Simulation summary

* orthorhombic MnFe8Pd2Ni (Pmm2, No. 25), +2.4% uniaxial strain along [001]: DFT-HSE06 density of states N(E) averaged over approximately EF ± 0.4 eV 0.354 states/eV per atom, spin polarization P close to the Fermi level -51.02 %, maximum site-projected spin moment 3.647 μ_B
* trigonal Ta3Si5C8 (P3m1, No. 156): DFT-r2SCAN density of states N(E) averaged over approximately EF ± 0.4 eV 0.280 states/eV per atom